DFT results

- orthorhombic ordered GeS0.5Se0.5 in Pmn21, #31: rVV10 hole mass (harmonic mean over directions) 0.367 m_e, shear modulus (Hill average) 16.49 GPa, Young's modulus (Hill average) 41.52 GPa, Poisson's ratio (Hill average) 0.259
- Al3PAs2 in Imm2, -2% uniaxial strain along [010]: PBEsol longest distance from Al to its first shell of neighbours 2.445 Å, mean transverse strain 0.512 %
- cubic LiAg3Cl4 in P-43m, #215: HSE06 calculated smallest direct gap 3.443 eV
- BiNbTe5 in Pm: PET-OMat-S (machine-learned potential) lowest optical phonon at the zone centre (negative if imaginary) -84.35 cm⁻¹
- orthorhombic Ba2BiTaO6 in Pmm2, #25: PBE hole mass (harmonic mean over directions) 1.024 m_e
- trigonal magnesium orthosilicate in P-3m1, #164, biaxially strained by -1.5% in the (10-10) plane: PBEsol lowest optical phonon at the zone centre (negative if imaginary) 146.3 cm⁻¹
- rhombohedral ordered InSe0.5S0.5 in R3m, #160: PET-OMat-S+D3(BJ) (machine-learned potential) elastic constant C44 7.10 GPa, Poisson's ratio (Hill average) 0.294
- tetragonal Zr2CN in P4/mmm, #123, uniaxial strain ε = -1.5% along [001]: PBEsol mean transverse strain 0.269 %
- orthorhombic Mo3B in Cmcm, #63: r2SCAN calculated band gap 0.00 eV
- orthorhombic NbAlCoNi in Pmmm, #47: PBEsol density 7.674 g/cm³, mean distance to the nearest neighbour 2.534 Å, lattice constant a 2.769 Å, lattice constant b 4.245 Å, lattice constant c 4.373 Å, mean distance from the Al site to its 12 nearest neighbours 2.677 Å
- orthorhombic AuHgSn8 in C222, #21, uniaxial strain ε = -0.8% along [100]: PBE longest distance from Hg to its first shell of neighbours 3.092 Å
- monoclinic ordered W0.875Mo0.125 in C2/m, #12, biaxially strained by +1.5% in the (001) plane: EAM (force field) volume 16.2 Å³ per atom
- Hf2NCl in P-6m2: LDA density of states within about 0.2 eV of the Fermi level 0.313 states/eV per atom, mean Fermi velocity 4.286 10⁵ m/s
- rhombohedral Ba3ScCoO6 in R-3c, #167: r2SCAN net moment 0.00 μB per atom
- AlNbAs2Br2, sheet, +1.6% biaxial strain in its plane: HSE06@PBE (remark: doubtful) ionization potential 5.74 eV
- tetragonal TlAlBi2 in P4/mmm, #123: PET-MAD-S 1.6 (machine-learned potential) (remark: without LO-TO splitting) top optical phonon 178 cm⁻¹